Crystal & Space group & Case & Theory & Result & measured \\
\hline
orthorhombic ordered LiBr0.2Cl0.8 & Cmc2_1 & - & DFT-PBE & magnetization M 0.00 μB per atom & - \\
tetragonal PtCsF4 & P4/mmm & - & DFT-r2SCAN & density 5.98 g cm⁻³; energy relative to competing phases 143 meV/atom; atomization energy per atom 3.62 eV atom⁻¹; density of states at the Fermi energy 0.10 per eV per atom & - \\
monoclinic Au2AgK3Sb2 & C2/m & - & DFT-HSE06 & calculated smallest direct band-gap energy E_g,dir 1.40 eV & - \\
orthorhombic Fe3MnB & Cmcm & - & DFT-r2SCAN & maximum local moment m_max 3.16 μB; saturation magnetic polarisation J_s 0.02 T; Fermi-level spin polarization magnitude 43 %; magnetic energy difference ΔE = E_other − E_FM (lowest-energy other order) -26.1 meV per magnetic atom & - \\
monoclinic HfK2S3 & C2/m & - & DFT-r2SCAN & E_f -1.72 eV atom⁻¹ & - \\
triclinic VMnO3 & P1 & - & DFT-r2SCAN & magnetization M 0.00 μB per atom & - \\
tetragonal UTh2Sb2As3 & P4/nmm & - & DFT-r2SCAN & E_f -1.16 eV atom⁻¹ & - \\
Tl2BrCl & Fm-3m & - & an optimally tuned hybrid (PBE-based, with a spin-orbit correction) & calculated E_g,dir − E_g,fund (OT hybrid functional) 0.39 eV & - \\
CsNbB2O6 & Pmn21 & - & r2SCAN+rVV10 & magnetization M 0.00 μB per atom & - \\
hexagonal MoB2 & P6_3/mmc & - & DFT-r2SCAN & density 6.84 g cm⁻³; atomization energy per atom 6.35 eV atom⁻¹; density of states at the Fermi energy 0.17 per eV per atom & MoB2 (phase not stated): density = 7.7 g/cm³, cohesive energy = 446.1 kcal/mol (derived from formation enthalpy at 298 K) \\
monoclinic Ti3Mg8Ca8Si5O32 & Pm & - & r2SCANh & volume per atom 12.4 Å^3/atom & - \\
tetragonal Ir2RhNb & P4/mmm & (101) surface plane & DFT-r2SCAN & surface energy σ 3.11 J m-2 & - \\
Co(OH)2 & C2/m & - & r2SCAN+U & maximum local moment m_max 2.64 μB; saturation magnetic polarisation J_s 0.00 T; magnetic energy difference ΔE = E_other − E_FM (lowest-energy other order) -0.8 meV per magnetic atom & - \\
RbMgAlF6 & P4mm & - & DFT-HSE06 & calculated E_g 8.06 eV & - \\
orthorhombic Cs2GeI2Br4 & Cmmm & - & HSEsol & E_f -1.12 eV atom⁻¹ & - \\
InHf2NbO8 & P1 & - & r2SCANh & calculated E_g 4.55 eV & - \\